We ran DFT-LDA on TaC (space group P-62m) and found that its length of lattice vector a is 5.214 Å, its lattice constant c is 2.974 Å, its mass per unit volume is 13.72 g/cm3, its average nearest-neighbor distance is 2.141 Å and its minimum Ta–neighbor distance d_min is 2.126 Å. Experimentally, TaC (Fm-3m) has a density of 14.48 g/cm³ (theoretical density).